Simulation summary

1. aqueous conversion of [RuO2(C6H6O7)(H2O)] (trigonal bipyramidal, triplet, ligand bound by 1 alcohol O and 1 carboxyl O, protonated at carboxyl O ×2) to [RuO(C6H6O7)(OH)2] (square pyramidal, singlet, ligand bound by 1 alcohol O and 1 carboxyl O, protonated at carboxyl O ×2), balanced by liquid water; ligand, in any protonation state: citrate: LC-ωPBE-D3(BJ)/SMD//B3LYP-D4 with no outer waters (remark: not checked against measurements) standard Gibbs energy change at 25 °C -7.4 kJ/mol
2. aqueous conversion of [CrO3(H3PO4)] (tetrahedral, singlet, ligand bound by 1 phosphoryl O, protonated at phosphoryl O ×3) to [CrO2(H2PO4)(OH)] (tetrahedral, singlet, ligand bound by 1 phosphoryl O, protonated at phosphoryl O ×2), balanced by liquid water; ligand, in any protonation state: phosphate: PBE0-D3(BJ)/SMD//B3LYP-D4 with no outer waters (remark: not checked against measurements) standard Gibbs energy change at 25 °C 7.3 kJ/mol
3. aqueous conversion of [TeO(C3H2O4)(OH)4]²⁻ (octahedral, singlet, ligand bound by 1 carboxyl O) to [TeO2(C3H2O4)(OH)2]²⁻ (octahedral, singlet, ligand bound by 2 carboxyl O), balanced by liquid water; ligand, in any protonation state: malonate: ωB97M-V/SMD//B3LYP-D4 with no outer waters (remark: not checked against measurements) standard Gibbs energy change at 25 °C 17.7 kJ/mol
4. aqueous conversion of [Zr(C6H5O7)(OH)2(H2O)2]⁻ (capped octahedral, singlet, ligand bound by 1 alcohol O and 2 carboxyl O, protonated at carboxyl O) to [Zr(C6H5O7)(OH)2(H2O)]⁻ (octahedral, singlet, ligand bound by 1 alcohol O and 2 carboxyl O, protonated at carboxyl O), balanced by liquid water; ligand, in any protonation state: citrate: LC-ωPBE-D3(BJ)/SMD//B3LYP-D4 with no outer waters (remark: not checked against measurements) standard Gibbs energy change at 25 °C -11.2 kJ/mol